Relaxed structures from a DFT study of N on O's site in GeO2 (P42/mnm)

They can include metastable forms and reference structures, such as a clean host or a free molecule. Learned potentials proposed many of the starting structures, and made any amorphous part.

A periodic cell (Ge48NO95, charge -1), relaxed in HSE06:
144
Lattice="0 8.8233 8.6103 8.8233 0 -8.6103 0 8.8233 -8.6103" pbc="T T T"
O 7.427 7.468 -14.335
O 7.978 9.669 -12.932
Ge 6.625 11.021 -12.921
Ge 8.822 4.415 -11.48
O 7.467 7.471 -11.482
Ge 4.408 8.825 -11.481
O 5.766 10.174 -11.484
O 7.472 11.88 -11.484
Ge 8.822 13.238 -11.481
O 5.275 7.977 -10.052
O 7.97 9.677 -10.05
O 7.968 5.272 -10.046
Ge 6.618 6.622 -10.048
O 3.562 9.682 -10.049
Ge 6.619 11.028 -10.047
O 5.268 12.379 -10.049
O 7.964 14.084 -10.049
O 7.464 3.074 -8.615
Ge 4.401 4.422 -8.603
Ge 8.819 4.413 -8.611
O 5.765 5.77 -8.612
O 3.094 7.451 -8.636
O 7.472 7.474 -8.611
Ge 0.032 8.792 -8.574
Ge 4.404 8.814 -8.614
O 5.764 10.174 -8.612
O 3.071 11.893 -8.608
O 7.473 11.883 -8.612
O 5.753 14.575 -8.608
O 7.935 0.889 -7.175
Ge 6.623 2.2 -7.175
O 5.264 3.559 -7.175
O 3.549 5.274 -7.175
O 7.967 5.273 -7.175
Ge 6.613 6.621 -7.175
Ge 2.137 6.686 -7.175
N 0.85 7.973 -7.175
O 5.272 7.975 -7.175
O 3.559 9.673 -7.175
O 7.969 9.677 -7.175
Ge 2.203 11.025 -7.175
Ge 6.616 11.03 -7.175
O 5.268 12.379 -7.175
O 7.973 14.088 -7.175
Ge 6.622 15.443 -7.175
Ge 0.032 8.792 -5.777
O 5.749 1.36 -5.736
O 3.054 3.059 -5.738
O 7.464 3.074 -5.736
Ge 4.401 4.422 -5.748
Ge 8.819 4.413 -5.74
O 1.372 5.729 -5.715
O 5.765 5.77 -5.738
O 3.094 7.451 -5.715
O 7.472 7.474 -5.74
Ge 4.404 8.814 -5.737
O 1.355 10.22 -5.724
O 5.764 10.174 -5.739
O 3.071 11.893 -5.743
O 7.473 11.883 -5.739
Ge 4.412 13.235 -5.741
O 5.753 14.575 -5.743
O 5.265 3.558 -4.309
O 3.562 5.261 -4.297
O 7.968 5.272 -4.305
Ge 2.208 6.615 -4.304
Ge 6.618 6.622 -4.303
O 0.861 7.962 -4.286
O 5.275 7.977 -4.299
O 3.562 9.682 -4.302
O 7.97 9.677 -4.301
Ge 2.207 11.039 -4.308
Ge 6.619 11.028 -4.304
O 0.854 12.395 -4.303
O 5.268 12.379 -4.302
O 3.559 14.088 -4.303
O 7.964 14.084 -4.302
Ge 6.607 15.439 -4.308
O 5.252 16.792 -4.303
O 3.06 3.06 -2.87
Ge 4.416 4.407 -2.874
O 1.355 5.76 -2.865
O 5.763 5.764 -2.87
O 3.063 7.469 -2.865
O 7.467 7.471 -2.869
Ge 0.001 8.823 -2.884
Ge 4.408 8.825 -2.87
O 1.352 10.18 -2.872
O 5.766 10.174 -2.867
O 3.06 11.884 -2.871
O 7.472 11.88 -2.867
Ge 4.416 13.23 -2.866
O 1.355 14.583 -2.876
O 5.763 14.587 -2.871
O 3.063 16.292 -2.876
O 0.861 16.785 -1.455
Ge 2.207 2.216 -1.433
O 0.854 3.571 -1.438
O 3.559 5.265 -1.437
Ge 2.206 6.617 -1.435
Ge 6.607 6.616 -1.433
O 0.853 7.971 -1.436
O 5.252 7.969 -1.438
O 3.551 9.679 -1.436
O 7.978 9.669 -1.419
Ge 2.201 11.029 -1.437
Ge 6.625 11.021 -1.43
O 0.847 12.371 -1.441
O 5.265 12.381 -1.431
O 3.562 14.084 -1.444
Ge 2.208 15.439 -1.437
O 1.355 1.396 -0.016
Ge 4.412 4.412 0
O 1.35 5.767 0
O 3.056 7.474 0
O 7.427 7.468 -0.016
Ge 0 8.823 -0.003
Ge 4.411 8.828 0
O 1.349 10.174 0
O 5.749 10.183 -0.005
O 3.054 11.882 -0.002
Ge 0.009 13.242 -0.003
O 1.372 14.552 -0.026
O 0.854 3.57 1.435
O 3.555 5.269 1.435
Ge 2.206 6.617 1.435
O 0.853 7.97 1.435
O 5.253 7.969 1.435
O 3.55 9.68 1.435
Ge 2.202 11.033 1.435
O 0.849 12.375 1.435
O 1.35 5.767 2.87
O 3.056 7.474 2.87
Ge 0 8.823 2.873
Ge 4.411 8.828 2.87
O 1.349 10.174 2.87
Ge 0.009 13.242 2.873
Ge 2.206 6.617 4.305
O 0.853 7.971 4.305
O 3.551 9.679 4.306
Ge 2.201 11.029 4.307
O 0.847 12.371 4.311
O 1.352 10.18 5.741
Ge 0.001 8.823 5.753

A periodic cell (Ge48NO95, charge +1), relaxed in HSE06:
144
Lattice="0 8.8233 8.6103 8.8233 0 -8.6103 0 8.8233 -8.6103" pbc="T T T"
O 8.127 7.416 -14.921
O 7.968 5.296 -12.922
O 5.344 7.958 -12.926
O 7.931 9.662 -12.916
O 7.457 7.446 -11.482
Ge 4.421 8.821 -11.474
O 5.761 10.169 -11.481
O 7.469 11.873 -11.489
Ge 8.822 13.236 -11.491
O 7.966 9.656 -10.052
Ge 6.612 11.018 -10.05
O 5.264 12.378 -10.053
O 7.968 14.072 -10.068
O 7.981 5.281 -10.041
Ge 6.626 6.624 -9.993
O 5.254 7.957 -10.029
O 3.555 9.672 -10.04
O 7.453 3.1 -8.621
O 5.762 5.761 -8.592
O 2.975 7.5 -8.573
O 7.47 7.479 -8.591
Ge 4.389 8.821 -8.599
O 1.366 10.149 -8.584
O 5.751 10.171 -8.608
O 7.475 11.849 -8.627
Ge 6.678 15.421 -7.289
O 7.973 0.967 -7.174
Ge 6.608 2.245 -7.179
O 5.251 3.567 -7.17
O 3.543 5.266 -7.172
O 7.98 5.278 -7.172
Ge 2.15 6.56 -7.158
Ge 6.61 6.617 -7.163
O 5.242 7.964 -7.173
O 3.551 9.695 -7.166
O 7.975 9.674 -7.173
Ge 6.62 11.015 -7.179
Ge 2.235 11.076 -7.196
O 5.294 12.409 -7.169
O 7.952 14.005 -7.229
N 0.574 7.827 -7.071
Ge 8.822 13.203 -5.754
O 5.916 14.712 -5.755
O 5.763 1.365 -5.739
O 3.062 3.049 -5.733
O 7.467 3.083 -5.729
Ge 4.392 4.419 -5.735
O 1.359 5.696 -5.709
O 5.757 5.762 -5.742
O 3.01 7.481 -5.748
O 7.464 7.478 -5.745
Ge 4.397 8.822 -5.74
Ge 0.083 9.055 -5.704
O 5.758 10.181 -5.741
O 1.406 10.253 -5.733
O 3.08 11.909 -5.738
O 7.473 11.876 -5.741
Ge 4.405 13.219 -5.745
O 3.584 0.831 -4.305
Ge 6.589 2.235 -4.306
O 5.249 3.561 -4.305
O 3.549 5.272 -4.302
O 7.977 5.275 -4.312
Ge 2.189 6.629 -4.3
Ge 6.612 6.622 -4.324
O 0.849 8.011 -4.295
O 5.247 7.971 -4.315
O 3.553 9.693 -4.306
O 7.976 9.68 -4.308
Ge 6.625 11.024 -4.308
Ge 2.238 11.067 -4.281
O 0.867 12.389 -4.307
O 5.293 12.426 -4.314
O 3.609 14.12 -4.313
Ge 6.539 15.322 -4.174
O 3.054 3.05 -2.87
Ge 0.013 4.411 -2.865
Ge 4.396 4.409 -2.873
O 1.347 5.769 -2.867
O 5.756 5.758 -2.898
O 3.05 7.478 -2.871
O 7.463 7.477 -2.902
Ge 0.011 8.812 -2.859
Ge 4.405 8.829 -2.875
O 1.354 10.186 -2.875
O 5.759 10.192 -2.879
O 3.067 11.894 -2.861
O 7.463 11.905 -2.875
Ge 4.386 13.221 -2.853
O 1.368 14.584 -2.877
O 3.075 16.294 -2.867
O 5.735 14.552 -2.791
Ge 6.606 6.606 -1.497
O 5.255 7.97 -1.459
O 0.856 12.358 -1.454
Ge 2.199 2.189 -1.437
O 0.855 3.55 -1.428
O 3.56 5.267 -1.438
Ge 2.218 6.62 -1.43
O 0.853 7.96 -1.426
O 3.559 9.683 -1.437
O 7.972 9.705 -1.448
Ge 2.203 11.012 -1.423
Ge 6.612 11.05 -1.44
O 5.246 12.378 -1.429
O 3.548 14.098 -1.422
Ge 2.186 15.447 -1.428
O 0.837 16.796 -1.442
O 7.429 7.484 -0.115
O 3.07 3.071 -0.01
Ge 0.003 4.42 0.002
Ge 4.428 4.417 -0.01
O 1.374 5.762 0.006
O 5.764 5.757 -0.041
O 3.084 7.472 0.005
Ge 0.008 8.823 0.006
Ge 4.44 8.826 -0.007
Ge 8.765 8.84 -0.009
O 1.357 10.16 0.005
O 5.772 10.186 -0.008
O 3.057 11.874 0.004
Ge 0.007 13.189 -0.026
Ge 4.395 13.235 0.005
O 1.345 14.544 -0.018
O 0.862 3.565 1.434
O 3.605 5.287 1.444
Ge 2.221 6.629 1.437
O 0.861 7.966 1.439
O 5.351 7.982 1.437
O 3.582 9.662 1.432
Ge 2.216 11.015 1.44
O 0.861 12.35 1.429
Ge 0.005 4.428 2.87
O 1.379 5.764 2.87
O 3.09 7.473 2.87
Ge 0.006 8.821 2.87
Ge 4.442 8.817 2.862
O 1.367 10.161 2.875
Ge 2.214 6.631 4.305
O 0.859 7.966 4.301
Ge 2.21 11.018 4.307
O 0.835 12.367 4.311
Ge 0 8.82 5.734
O 1.359 10.164 5.738

A periodic cell (Ge48NO95, charge +4, net moment 1 μB), relaxed in HSE06:
144
Lattice="0 8.8233 8.6103 8.8233 0 -8.6103 0 8.8233 -8.6103" pbc="T T T"
O 8.102 9.528 -15.784
O 7.54 7.467 -14.36
Ge 8.681 8.929 -14.188
O 8.007 5.28 -12.936
Ge 6.626 6.607 -12.913
O 5.288 7.972 -12.932
O 7.9 9.696 -12.808
O 7.498 7.45 -11.481
Ge 4.404 8.817 -11.52
O 5.712 10.188 -11.473
O 7.44 11.883 -11.47
Ge 8.813 13.213 -11.476
Ge 8.82 8.825 -11.409
O 7.961 5.241 -10.052
Ge 6.644 6.584 -10.059
O 5.294 7.93 -10.104
Ge 6.571 11.018 -10.053
O 7.945 14.067 -10.053
O 3.537 9.599 -10.02
O 7.933 9.672 -10.015
O 5.239 12.376 -10.026
O 3.084 7.367 -8.659
Ge 4.497 8.704 -8.7
O 7.491 3.022 -8.598
Ge 8.806 4.432 -8.628
O 5.745 5.769 -8.615
O 7.452 7.464 -8.608
Ge 8.812 8.828 -8.591
O 1.318 10.11 -8.577
O 5.68 10.163 -8.576
O 3.059 11.778 -8.56
O 7.442 11.857 -8.623
Ge 4.412 13.233 -8.598
Ge 8.757 13.192 -8.629
O 7.541 16.288 -8.607
Ge 2.268 6.295 -7.354
Ge 6.56 2.262 -7.171
O 5.269 3.569 -7.177
O 3.62 5.228 -7.181
O 7.943 5.25 -7.174
Ge 6.643 6.587 -7.176
O 5.24 7.997 -7.157
O 7.941 9.681 -7.175
Ge 6.63 11.045 -7.194
Ge 2.04 11.133 -7.158
O 5.277 12.383 -7.176
O 7.963 14.089 -7.185
Ge 6.613 15.446 -7.178
O 3.211 9.329 -6.994
N 2.399 8.328 -6.569
O 1.373 5.937 -5.832
Ge 8.822 8.835 -5.756
O 5.769 10.24 -5.752
O 3.058 11.807 -5.771
Ge 4.419 13.238 -5.753
Ge 8.777 13.206 -5.756
O 5.796 1.342 -5.747
O 7.483 3.025 -5.742
O 3.073 3.071 -5.745
Ge 4.43 4.386 -5.71
Ge 8.801 4.429 -5.722
O 5.735 5.773 -5.738
O 7.442 7.476 -5.741
O 3.136 7.653 -5.679
O 1.24 10.221 -5.697
O 7.473 11.881 -5.747
O 5.782 14.599 -5.744
Ge 4.679 8.87 -5.611
Ge 2.213 2.208 -4.312
Ge 6.574 2.236 -4.286
O 0.888 3.603 -4.333
O 5.248 3.574 -4.287
O 7.947 5.243 -4.302
O 3.52 5.305 -4.328
Ge 6.642 6.582 -4.294
O 0.853 8.004 -4.306
O 3.601 9.679 -4.295
O 7.952 9.685 -4.328
Ge 2.211 11.035 -4.282
Ge 6.639 11.073 -4.279
O 0.852 12.388 -4.303
O 5.262 12.381 -4.322
O 3.541 14.067 -4.333
Ge 2.127 6.58 -4.231
O 5.312 7.951 -4.235
O 3.065 3.049 -2.861
Ge 0.009 4.387 -2.875
O 5.742 5.759 -2.867
O 7.492 7.449 -2.869
O 3.038 7.468 -2.867
O 1.353 10.168 -2.857
O 5.757 10.199 -2.876
O 3.062 11.877 -2.866
O 7.48 11.905 -2.872
Ge 4.399 13.241 -2.898
O 1.328 14.596 -2.9
O 5.773 14.568 -2.885
O 3.06 16.288 -2.914
Ge 4.385 4.427 -2.846
O 1.319 5.761 -2.837
Ge 4.4 8.84 -2.822
O 7.926 9.714 -1.53
O 5.279 12.38 -1.456
O 3.542 14.07 -1.453
Ge 2.196 15.444 -1.525
Ge 2.212 2.176 -1.431
O 0.861 3.538 -1.42
O 3.529 5.249 -1.413
Ge 2.207 6.626 -1.402
Ge 6.616 6.603 -1.445
O 0.853 7.974 -1.406
O 5.279 7.976 -1.422
O 3.561 9.682 -1.408
Ge 2.2 11.034 -1.422
Ge 6.589 11.052 -1.442
O 0.845 12.381 -1.43
O 0.853 16.83 -1.446
Ge 8.693 8.92 -0.159
O 1.255 14.624 -0.075
O 1.335 5.767 0.006
O 5.771 5.78 0
O 3.066 7.465 0.013
Ge 4.415 8.814 0.015
O 1.342 10.194 0.012
O 5.803 10.159 0.016
O 3.07 11.895 0.003
Ge 4.451 13.202 -0.048
O 0.805 3.597 1.434
O 3.542 5.237 1.432
Ge 2.194 6.62 1.433
O 0.842 7.977 1.436
O 5.292 7.974 1.437
O 3.574 9.679 1.438
Ge 2.219 11.022 1.435
O 0.879 12.441 1.426
O 1.331 5.761 2.855
O 3.063 7.458 2.853
Ge 4.411 8.809 2.861
O 1.345 10.2 2.862
Ge 2.199 6.605 4.266
O 0.853 7.972 4.272
O 3.56 9.676 4.286
Ge 0.004 8.814 5.675
O 1.35 10.177 5.73

A periodic cell (Ge48NO95, charge +5), relaxed in HSE06:
144
Lattice="0 8.8233 8.6103 8.8233 0 -8.6103 0 8.8233 -8.6103" pbc="T T T"
O 8.156 9.52 -15.759
O 7.483 7.422 -14.353
Ge 8.571 8.803 -14.177
O 7.995 5.286 -12.93
O 7.98 9.746 -12.834
Ge 8.818 4.391 -11.486
O 7.469 7.474 -11.475
Ge 4.404 8.823 -11.514
O 5.744 10.18 -11.48
O 7.457 11.886 -11.474
O 7.954 5.255 -10.051
O 5.27 7.93 -10.085
Ge 6.582 11.03 -10.053
Ge 6.642 6.607 -10.04
O 3.543 9.631 -10.035
O 7.956 9.687 -10.017
O 5.26 12.394 -10.045
O 7.973 14.079 -10.047
Ge 4.479 8.737 -8.692
O 7.496 3.021 -8.594
Ge 8.797 4.434 -8.636
O 5.757 5.773 -8.601
O 3.033 7.449 -8.585
O 7.45 7.479 -8.596
Ge 8.816 8.831 -8.583
O 5.688 10.172 -8.582
O 7.446 11.871 -8.618
Ge 8.78 13.207 -8.617
O 7.545 16.301 -8.6
Ge 2.324 6.344 -7.292
Ge 2.167 11.269 -7.287
Ge 6.556 2.272 -7.169
O 5.27 3.567 -7.172
O 3.644 5.24 -7.166
O 7.966 5.248 -7.172
Ge 6.653 6.586 -7.17
O 5.212 8.004 -7.156
O 7.949 9.687 -7.171
Ge 6.631 11.045 -7.194
O 5.256 12.374 -7.175
O 7.961 14.095 -7.178
Ge 6.6 15.431 -7.195
O 3.271 9.583 -7.079
N 2.226 8.796 -6.592
O 2.944 7.84 -5.856
O 1.369 5.964 -5.821
O 1.502 9.733 -5.84
O 3.001 11.813 -5.764
Ge 8.762 13.196 -5.753
O 5.825 1.325 -5.743
O 7.489 3.033 -5.747
O 3.077 3.082 -5.745
Ge 4.438 4.392 -5.709
Ge 8.817 4.425 -5.721
O 5.761 5.763 -5.738
O 7.444 7.478 -5.738
O 5.77 10.228 -5.75
O 7.457 11.885 -5.743
Ge 4.445 13.271 -5.747
O 5.775 14.589 -5.742
Ge 4.657 8.863 -5.633
O 3.57 0.86 -4.324
Ge 2.217 2.218 -4.328
Ge 6.582 2.248 -4.289
O 0.881 3.613 -4.338
O 5.251 3.581 -4.289
O 7.983 5.23 -4.296
O 3.532 5.345 -4.346
Ge 6.654 6.579 -4.299
O 0.788 7.944 -4.279
O 5.262 7.923 -4.259
O 3.619 9.706 -4.291
O 7.957 9.688 -4.329
Ge 6.631 11.062 -4.28
O 0.864 12.295 -4.33
O 5.242 12.371 -4.317
O 3.545 14.067 -4.32
Ge 6.597 15.409 -4.277
O 5.28 16.785 -4.315
Ge 2.1 6.574 -4.214
Ge 2.322 11.084 -4.206
O 3.064 3.076 -2.887
Ge 4.398 4.448 -2.854
O 5.77 5.762 -2.874
O 3.014 7.491 -2.882
O 7.494 7.464 -2.88
O 1.4 10.162 -2.868
O 5.763 10.184 -2.872
O 7.468 11.906 -2.873
Ge 0.008 13.198 -2.859
Ge 4.418 13.266 -2.876
O 1.344 14.574 -2.885
O 5.77 14.569 -2.863
O 3.052 16.291 -2.889
O 1.324 5.749 -2.823
Ge 0.007 8.827 -2.789
Ge 4.41 8.827 -2.82
O 3.09 11.911 -2.812
Ge 2.207 2.196 -1.487
Ge 6.645 6.616 -1.452
O 7.942 9.719 -1.522
Ge 2.193 15.446 -1.487
O 0.85 3.548 -1.434
O 3.56 5.29 -1.43
Ge 2.209 6.625 -1.396
O 0.853 7.972 -1.398
O 5.281 7.965 -1.422
O 3.573 9.682 -1.404
Ge 2.209 11.025 -1.391
Ge 6.593 11.048 -1.439
O 0.857 12.373 -1.421
O 5.285 12.386 -1.444
O 3.559 14.103 -1.422
O 0.861 16.839 -1.436
Ge 8.727 8.936 -0.151
O 3.098 3.056 -0.051
O 1.34 1.371 -0.004
Ge 4.449 4.447 -0.007
O 1.346 5.75 0.013
O 5.787 5.78 -0.012
O 3.064 7.467 0.019
Ge 4.421 8.812 0.019
O 1.352 10.187 0.024
O 5.818 10.151 0.023
O 3.075 11.901 0.017
Ge 4.457 13.208 -0.037
O 1.294 14.632 -0.023
O 0.8 3.55 1.443
O 3.546 5.233 1.433
Ge 2.195 6.62 1.441
O 0.841 7.97 1.443
O 5.29 7.961 1.439
O 3.586 9.682 1.443
Ge 2.225 11.027 1.443
O 0.875 12.438 1.437
O 1.347 5.741 2.867
O 3.062 7.455 2.864
Ge 0.004 8.837 2.858
Ge 4.408 8.804 2.866
O 1.353 10.199 2.862
Ge 2.201 6.608 4.286
O 0.853 7.967 4.279
Ge 0.007 8.822 5.675
O 1.352 10.185 5.707

A periodic cell (Ge48NO95, charge +4, net moment 1 μB), relaxed in HSE06:
144
Lattice="0 8.8233 8.6103 8.8233 0 -8.6103 0 8.8233 -8.6103" pbc="T T T"
O 7.458 7.426 -14.368
Ge 8.574 8.806 -14.259
O 7.99 5.284 -12.931
O 7.983 9.733 -12.873
Ge 8.817 4.39 -11.485
O 7.468 7.477 -11.485
Ge 4.401 8.82 -11.514
O 5.745 10.175 -11.483
O 7.457 11.882 -11.477
O 7.955 5.265 -10.058
O 5.274 7.933 -10.084
Ge 6.581 11.028 -10.056
O 5.258 12.39 -10.052
O 7.97 14.074 -10.051
Ge 6.64 6.609 -10.045
O 3.549 9.636 -10.037
O 7.956 9.687 -10.03
Ge 4.477 8.74 -8.688
O 7.477 3.051 -8.603
Ge 8.784 4.434 -8.637
O 5.761 5.772 -8.605
O 3.043 7.449 -8.594
O 7.452 7.481 -8.601
Ge 8.814 8.831 -8.592
O 5.695 10.169 -8.581
O 7.446 11.87 -8.62
Ge 8.782 13.207 -8.62
O 7.471 16.275 -8.606
Ge 2.301 6.367 -7.296
Ge 2.169 11.293 -7.289
Ge 6.593 2.23 -7.164
O 5.274 3.557 -7.172
O 3.632 5.248 -7.172
O 7.965 5.262 -7.173
Ge 6.647 6.59 -7.172
O 5.231 7.996 -7.158
O 7.952 9.685 -7.17
Ge 6.637 11.046 -7.191
O 5.256 12.366 -7.169
O 7.959 14.088 -7.18
Ge 6.581 15.42 -7.201
O 8.002 0.862 -7.131
O 3.354 9.61 -7.065
N 2.283 8.834 -6.623
O 2.946 7.85 -5.877
O 1.53 9.762 -5.883
O 1.37 5.935 -5.815
O 3.005 11.828 -5.762
Ge 8.77 13.202 -5.755
O 5.779 1.348 -5.725
O 3.069 3.08 -5.744
O 7.46 3.074 -5.726
Ge 4.437 4.389 -5.72
Ge 8.802 4.428 -5.719
O 5.762 5.763 -5.737
O 7.444 7.48 -5.735
O 5.789 10.22 -5.743
O 7.465 11.884 -5.738
Ge 4.444 13.263 -5.744
O 5.77 14.58 -5.742
Ge 4.668 8.863 -5.639
O 3.527 5.35 -4.352
Ge 6.579 2.245 -4.293
O 0.878 3.61 -4.335
O 5.24 3.584 -4.286
O 7.987 5.243 -4.289
Ge 6.652 6.58 -4.297
O 5.257 7.919 -4.262
O 0.793 7.95 -4.306
O 3.625 9.71 -4.294
O 7.964 9.682 -4.311
Ge 6.643 11.054 -4.272
O 0.859 12.292 -4.336
O 5.251 12.361 -4.311
O 3.552 14.061 -4.319
Ge 6.595 15.416 -4.284
O 5.274 16.786 -4.317
Ge 2.089 6.578 -4.219
Ge 2.317 11.083 -4.212
O 3.057 3.078 -2.885
Ge 4.39 4.448 -2.861
O 5.764 5.759 -2.876
O 3.008 7.494 -2.889
O 7.478 7.464 -2.875
O 1.396 10.161 -2.88
O 5.783 10.163 -2.863
O 7.484 11.886 -2.863
Ge 0.008 13.196 -2.861
Ge 4.428 13.256 -2.87
O 1.358 14.55 -2.895
O 5.772 14.571 -2.868
O 3.069 16.276 -2.898
O 1.318 5.751 -2.827
Ge 0.001 8.829 -2.823
Ge 4.405 8.826 -2.823
O 3.086 11.908 -2.817
Ge 2.202 2.199 -1.478
Ge 6.626 6.612 -1.452
Ge 2.197 15.438 -1.497
O 0.883 16.796 -1.471
O 0.85 3.559 -1.432
O 3.554 5.294 -1.439
Ge 2.204 6.629 -1.4
O 0.848 7.975 -1.414
O 5.255 7.956 -1.427
O 3.559 9.68 -1.412
O 7.988 9.675 -1.44
Ge 2.206 11.023 -1.396
Ge 6.627 11.01 -1.423
O 0.852 12.362 -1.426
O 5.292 12.373 -1.449
O 3.568 14.095 -1.423
O 3.108 3.083 -0.051
O 1.383 1.403 0.016
Ge 4.442 4.442 -0.01
O 1.341 5.752 0.01
O 5.763 5.756 -0.013
O 3.056 7.469 0.016
Ge 4.417 8.819 0.017
Ge 8.804 8.825 -0.035
O 1.347 10.185 0.019
O 5.783 10.161 0.013
O 3.07 11.896 0.014
Ge 4.467 13.194 -0.034
O 1.308 14.604 -0.037
O 0.792 3.563 1.447
O 3.543 5.233 1.436
Ge 2.192 6.619 1.44
O 0.839 7.97 1.442
O 5.271 7.961 1.441
O 3.568 9.68 1.442
Ge 2.22 11.027 1.442
O 0.87 12.427 1.435
O 1.344 5.74 2.866
O 3.058 7.455 2.863
Ge 0.006 8.832 2.869
Ge 4.403 8.814 2.867
O 1.348 10.197 2.865
Ge 2.199 6.606 4.283
O 0.851 7.964 4.289
O 3.555 9.677 4.294
Ge 2.211 11.038 4.288
Ge 0.006 8.816 5.716
O 1.35 10.188 5.717

A periodic cell (Ge48NO95, charge +5), relaxed in HSE06:
144
Lattice="0 8.8233 8.6103 8.8233 0 -8.6103 0 8.8233 -8.6103" pbc="T T T"
O 8.113 9.531 -15.779
O 7.531 7.46 -14.358
Ge 8.65 8.905 -14.184
O 8.017 5.284 -12.938
O 7.917 9.7 -12.805
O 7.497 7.451 -11.479
Ge 4.398 8.812 -11.524
O 5.715 10.175 -11.471
O 7.439 11.878 -11.476
Ge 8.82 13.201 -11.477
O 7.959 5.238 -10.052
Ge 6.652 6.575 -10.057
O 5.276 7.898 -10.105
Ge 6.577 11.019 -10.063
O 7.94 14.056 -10.061
O 3.54 9.587 -10.004
O 7.94 9.673 -10.016
O 5.243 12.374 -10.028
Ge 4.543 8.716 -8.716
O 7.492 3.017 -8.599
Ge 8.799 4.431 -8.633
O 5.752 5.762 -8.61
O 2.989 7.391 -8.552
O 7.441 7.47 -8.604
Ge 8.814 8.828 -8.588
O 1.326 10.133 -8.579
O 5.696 10.161 -8.581
O 3.058 11.818 -8.585
O 7.444 11.854 -8.625
Ge 4.422 13.242 -8.601
Ge 8.745 13.175 -8.638
O 5.779 14.599 -8.612
O 7.547 16.288 -8.605
Ge 2.25 6.153 -7.382
Ge 6.572 2.247 -7.17
O 5.282 3.551 -7.175
O 3.656 5.207 -7.177
O 7.948 5.247 -7.172
Ge 6.654 6.57 -7.175
O 5.217 8.004 -7.155
O 7.943 9.684 -7.174
Ge 6.639 11.051 -7.198
Ge 2.054 11.199 -7.188
O 5.276 12.374 -7.176
O 7.969 14.087 -7.184
Ge 6.613 15.443 -7.182
O 3.285 9.514 -7.018
N 2.448 8.604 -6.625
O 1.389 5.998 -5.847
O 3.05 7.865 -5.825
O 3.044 11.822 -5.769
Ge 4.43 13.247 -5.75
Ge 8.753 13.184 -5.756
O 5.806 1.328 -5.743
O 7.487 3.019 -5.739
O 3.079 3.069 -5.744
Ge 4.447 4.365 -5.706
Ge 8.798 4.429 -5.717
O 5.741 5.762 -5.74
O 7.426 7.483 -5.741
O 1.309 10.132 -5.715
O 5.798 10.252 -5.747
O 7.473 11.88 -5.745
O 5.789 14.592 -5.743
Ge 4.754 8.879 -5.595
Ge 2.216 2.206 -4.314
Ge 6.574 2.229 -4.287
O 0.894 3.612 -4.339
O 5.247 3.57 -4.28
O 7.955 5.236 -4.299
O 3.515 5.322 -4.346
Ge 6.65 6.566 -4.292
O 0.855 7.985 -4.311
O 3.627 9.678 -4.304
O 7.956 9.687 -4.327
Ge 2.225 11.038 -4.274
Ge 6.643 11.077 -4.269
O 0.849 12.358 -4.312
O 5.261 12.376 -4.32
O 3.546 14.071 -4.328
Ge 6.621 15.425 -4.297
O 5.283 16.786 -4.318
Ge 2.094 6.544 -4.198
O 5.288 7.913 -4.235
O 3.066 3.053 -2.864
Ge 0.003 4.375 -2.874
O 5.746 5.753 -2.87
O 7.49 7.448 -2.873
O 3.022 7.467 -2.881
O 1.372 10.152 -2.862
O 5.764 10.184 -2.877
O 3.065 11.881 -2.861
O 7.48 11.902 -2.868
Ge 4.398 13.247 -2.894
O 1.334 14.584 -2.897
O 5.779 14.56 -2.881
O 3.053 16.29 -2.902
Ge 4.389 4.43 -2.842
O 1.31 5.744 -2.815
Ge 0.004 8.822 -2.794
Ge 4.398 8.833 -2.816
O 7.934 9.711 -1.529
O 5.282 12.372 -1.463
Ge 2.188 15.45 -1.517
Ge 2.207 2.183 -1.439
O 0.854 3.535 -1.422
O 3.538 5.262 -1.417
Ge 2.209 6.624 -1.388
Ge 6.623 6.601 -1.447
O 0.853 7.968 -1.401
O 5.274 7.965 -1.424
O 3.563 9.677 -1.407
Ge 2.202 11.027 -1.419
Ge 6.592 11.038 -1.438
O 0.836 12.356 -1.436
O 3.554 14.09 -1.432
O 0.855 16.828 -1.442
Ge 8.705 8.923 -0.157
Ge 4.476 13.18 -0.051
O 1.238 14.574 -0.11
O 1.337 5.758 0.013
O 3.064 7.464 0.019
Ge 4.419 8.808 0.017
O 5.81 10.147 0.017
O 1.345 10.192 0.017
O 3.074 11.896 0.003
O 0.785 3.594 1.438
O 3.549 5.237 1.435
Ge 2.193 6.616 1.44
O 0.836 7.971 1.439
O 5.293 7.965 1.438
O 3.58 9.676 1.439
Ge 2.229 11.013 1.436
O 0.897 12.462 1.431
O 1.333 5.751 2.86
O 3.06 7.455 2.859
Ge 0.002 8.836 2.855
Ge 4.411 8.8 2.862
O 1.346 10.202 2.862
Ge 2.197 6.6 4.271
O 0.85 7.966 4.273
O 3.561 9.674 4.286
Ge 0.004 8.812 5.673
O 1.357 10.175 5.728
